Computed values

| crystal | space group | method | mass density [g/cm^3] | average nearest-neighbor distance [Å] | lattice constant a [Å] | lattice constant c [Å] | average distance from the Sb site to the atoms in its nearest-neighbour shell [Å] |
|---|---|---|---|---|---|---|---|
| rhombohedral InB4N2Sb3 | R3m, no. 160 | r2SCAN+rVV10 | 6.013 | 1.980 | 3.222 | 50.82 | 2.157 |